Simulation summary

Task: estimate the HSE06 on r2SCAN geometries result for an O atom (bonded to 2 Ga and 1 Zn; 3.92 Å from the defect) at interstitial H (charge -1; as H on metal; nearest metals Zn at 1.7 Å, Zn at 1.7 Å, Ga at 2.5 Å, Ga at 3.1 Å and Ga at 3.3 Å) in a-GaZnO (Ga:Zn = 2:1) (remark: such values missed their lab check; a learned potential made the glass; usually not the lowest form at this charge; includes a lasting rearrangement of the glass).
Answer: quadrupole coupling C_Q of ¹⁷O 5.76 MHz

Task: estimate the r2SCAN+rVV10//rev-vdW-DF2 result for the reaction HfCp2Cl2(g) + 0.7674 Si2H6(g) → HfSi(s) + 1.581 CpH(g) + 0.5349 SiCl2(g) + 1.047 C2H4(g) + 0.9302 HCl(g) (remark: this method missed its lab check, putting depositions too far uphill).
Answer: electronic reaction energy 3.62 eV, reaction free energy with each gas at 1 bar (200 °C) 2.02 eV, reaction free energy with each gas at 1 bar (300 °C) 1.67 eV and reaction free energy with each gas at 1 bar (400 °C) 1.33 eV

Q: What does DD-PBE0 on HSE06 geometries give for a pair made of magnesium incorporated on the hafnium sublattice and a copper interstitial in baddeleyite-type HfO2 (charge 0, spin 1/2, about C1 symmetry, nucleus: O with 1 Cu at 1.91 Å, 2 Hf at 2.07 to 2.16 Å and 1 Mg at 2.14 Å, 1.91 Å from the atom with the most spin)?
A: The isotropic ¹⁷O hyperfine coupling a is -43.3 MHz, the axial ¹⁷O hyperfine coupling b (A∥ = a + 2b) is -15.3 MHz, the quadrupole coupling eQVzz/h of ¹⁷O is -3.47 MHz and the net spin on the atom (in its Voronoi cell) is 0.086 electrons.

Q: What does hybrid DFT (HSE06) give for Cl on O's site next to Ga on Zr's site in monoclinic ZrO2 (space group P21/c) (charge -1, spin 1/2, on the O site with 3 Zr at a mean 2.09 Å, about C1 symmetry, nucleus: Zr with 7 O at 2.05 to 2.30 Å, 5.64 Å from the atom with the most spin) (remark: not checked against measurements; this charge is never the stable one)?
A: The quadrupole coupling eQVzz/h of ⁹¹Zr is -26.1 MHz and the field-gradient asymmetry η is 0.23.

Q: What does DD-PBE0 give for F on O's site in amorphous In-Ga-Zn oxide (In:Ga:Zn = 2:1:2) (Fermi level at the conduction band minimum, against ½F2 and ½O2) (remark: a learned potential made the glass; not checked against measurements; some sites trap no further electrons)?
A: The standard deviation over sites of the formation energy (charge +1) is 0.38 eV.

Q: What does hybrid DFT (HSE06) give for a near-interface Ge vacancy in HfO2/Ge(001) (1.8 Å into the Ge from interface 1, the upper (001) face of Ge against HfO2, at a site bonded to 4 Ge) (remark: one site in one model; a metastable level; includes a wider rearrangement of the stack; not converged with the cell's size; this method missed its lab check)?
A: The vertical level above valence band of Ge (charge 0 to -1) is 0.21 eV, the relaxation energy after the vertical transition (charge 0 to -1) is 0.16 eV, the vertical level above valence band of Ge (charge -1 to 0) is -0.03 eV, the relaxation energy after the vertical transition (charge -1 to 0) is 0.09 eV and the mass-weighted displacement ΔQ between the charge states (0/-1) is 2.8 amu^½ Å.

Q: What does DFT (r2SCAN) give for an O vacancy plus 2 F close to the interface between SiO2 and 4H-polytype SiC(11-20) (0.6 Å into the amorphous SiO2 from interface 1) (remark: one site in one model; not checked against measurements)?
A: The passivation reaction energy (negative if exothermic) exchanging atoms with F2 molecules (Fermi level at mid-gap of 4H-SiC) is -7.74 eV and the passivation reaction energy (negative if exothermic) from 2 HF, releasing H2 (Fermi level at mid-gap of 4H-SiC) is -2.11 eV.

Task: estimate the r2SCAN+rVV10 result for O3 adsorbed on InP(100)-(2×2), ending in P dimers with one H each (coverage 0.72 per nm², reacted: split into O (on In and P) and 2 × O (on P), 2 O-O bonds opened) (remark: not checked against measurements; other products may be lower).
Answer: reactive adsorption energy from the gas (negative if exothermic) -9.88 eV

Q: What does r2SCAN+rVV10 give for the ligand transfer F* + SiHCl(CH3)2 → H* + SiFCl(CH3)2, which hands H to a top Al atom (originally bonded to 4 F and 2 O) on amorphous AlOF (1.39 nm² cell) (remark: not checked against measurements; includes a rearrangement after desorption; one site of one small amorphous model; the starting site has a lower form)?
A: The desorption energy of the gaseous product is -0.08 eV.

Q: What does PBEsol on HSE06 geometries give for a pair made of calcium incorporated on the yttrium sublattice and germanium incorporated on the yttrium sublattice in cubic O3Y2 (space group No. 206) (charge +1, spin 1/2, on the Y site with 6 O at a mean 2.28 Å and the Y site with 6 O at a mean 2.28 Å, about C1 symmetry, nucleus: Ge with 4 O at 1.79 to 1.82 Å, part of the defect, 2.93 Å from the atom with the most spin) (remark: the isotropic part lacks core polarization)?
A: The isotropic ⁷³Ge hyperfine coupling a is 2.36 MHz and the axial ⁷³Ge hyperfine coupling b (A∥ = a + 2b) is 0.06 MHz.

Task: estimate the DFT (r2SCAN) result for an O atom (bonded to 3 Ga; 3.43 Å from the defect) at interstitial H (charge -1; as H on metal; nearest metals Ga at 1.5 Å, Ga at 2.5 Å, Ga at 2.8 Å, Ga at 3.2 Å and Ga at 3.4 Å) in amorphous Ga2O3 (remark: not checked against measurements; a learned potential made the glass; usually not the lowest form at this charge; without the cell's charged background, about 0.2 eV higher per unit of positive charge; with the core hole its sign may differ).
Answer: initial-state O 1s binding-energy shift (relative to its element's mean in the defect-free film) 0.02 eV and initial-state O 1s binding-energy shift (relative to the same atom without the defect) -0.01 eV

Q: What does LC-ωPBE-D3(BJ)/SMD//B3LYP-D4 give for the reaction of HCl with In(NH2)2(NH3)–NHIn(NH2)2(NH3) (model compound for InN) that cleaves the In–N linkage in aqueous solution (3 further explicit waters, etchant at 1 mol/L, its parts already together, a path on which the metal first binds the new group) (remark: this method missed its lab check; the change with temperature is unreliable; the metal has fewer neighbors than in many solids, so may react far more easily than its film; the metal may hold too few waters; ωB97M-V's barriers on metals are below measured ones; forms with a further bridge, which can be much lower, were left out)?
A: The log10 of the Eyring rate per bond in s⁻¹ (80 °C, 1 mol/L of preassociated etchant) is 2.4.

Q: What does ωB97M-V//ωB97X-D3(BJ) give for the gas-phase dissociation Co(CO)2(NO)(PMe3)⁺ → Co(CO)2(PMe3) + NO⁺ (remark: not checked against measurements; far from the other functionals; spin-contaminated)?
A: The dissociation energy at 0 K is 4.43 eV.

Q: What does RPBE give for a single Ta adatom on the Si-terminated (10-12) surface of C40-TaSi2 (ideal cut, lowest-energy termination) (remark: the same calculation in r2SCAN missed its lab check on pure metals' adatoms; its lowest form is Ta on Si's site plus Si adatom; a lower path may exist; uses lower magnetic states in which it wasn't relaxed; this ideal face wouldn't be stable in equilibrium)?
A: The saddle-point energy relative to the unreconstructed defect (across [010]) is 2.05 eV.

Q: What does r2SCAN+rVV10//rev-vdW-DF2 give for detachment of the dmap ligand from Al(C2H5)2(dmap)* on NiAl(100) (Al-terminated) (dmap: 1-dimethylamino-2-propoxide) (remark: this method puts whole depositions too far uphill)?
A: The reaction energy (each species adsorbed separately) is -0.23 eV.

Task: estimate the PBEsol (partly with r2SCAN force constants) + T-matrix and Boltzmann transport result for a cobalt interstitial in 3C-CSi (charge -1, no free-carrier scattering, 1e20 defects/cm³) (remark: the same calculation in r2SCAN missed its lab check on dopants that give free carriers; the defect's scattering is probably a little low; may not be converged in the phonon mesh).
Answer: lattice thermal conductivity at 300 K (free paths limited by boundaries to 20 nm) 29.8 W/(m K), lattice thermal conductivity at 300 K (free paths limited by boundaries to 100 nm) 64.6 W/(m K) and lattice thermal conductivity at 300 K (free paths limited by boundaries to 1000 nm) 107 W/(m K)